First-principles data

Calculations on Ag3NbS4 in P-43m with DD-r²SCANH yield a calculated band gap of 3.24 eV. In the lab, unstrained C (diamond, Fd-3m) shows a = 3.56 Å and a density of 3.51 g/cm³ (298 K, type I). Calculations on diamond (C) (+1.2% uniaxial strain along [111]) with r2SCAN yield a lattice constant a of 3.573 Å, a density of 3.497 g/cm³, a mean distance to the nearest neighbour of 1.543 Å, a shortest distance from C to its first shell of neighbours of 1.543 Å, a longest distance from C to its first shell of neighbours of 1.560 Å and a mean transverse strain of -0.053 %. Calculations on Rb2InBiI6 in R3 (at 4 GPa) with HSE06 yield a lowest optical phonon at the zone centre (negative if imaginary) of 17.29 cm⁻¹. Calculations on NaLa2TaS6 in P21/c with r2SCAN yield a density of 4.854 g/cm³, a mean distance to the nearest neighbour of 2.553 Å, a lattice constant a of 6.561 Å, a lattice constant b of 7.338 Å, a lattice constant c of 11.49 Å and a β of the conventional cell of 123.6 °. Calculations on Ba2La4S7O in R3m with r²SCAN+D4 (remark: doubtful: it includes the strain energy of another functional's geometry) yield an energy of mixing from BaLa2O4 and BaLa2S4 in the Fd-3m structure of 23.69 meV/atom. Calculations on MgIn3 in I4/mmm with PBEsol yield a volume of 24.0 Å³/atom. With LDA, we obtain for CaAgSCl in R-3m a hole mass (harmonic mean over directions) of 1.346 m_e. Calculations on Ca2AlN4 in I4/mmm with rMS-RPBEl yield a volume of 13.0 Å³/atom.